initially clean, siloxane-terminated α-quartz SiO₂(0001) surface after adsorption of 3.5 HCl molecules per nm², 1.44 nm² slab cell
functional: rev-vdW-DF2//r²SCAN+rVV10
remark: a rebuilt layer, which a real surface needn't reach
change in the vacuum level from the unmodified surface, with potentials aligned deep in the slab: -0.60 eV

fluorinated anatase TiO₂(101) (F_term = 5.2 nm⁻², F_br = 5.2 nm⁻²) after exchanging 3.4 O nm⁻² for 2 F each, 1.16 nm² slab cell
functional: HSE06//r²SCAN+rVV10
remark: a rebuilt layer, which a real surface needn't reach
change in the vacuum level from the unmodified surface, with potentials aligned deep in the slab: 0.09 eV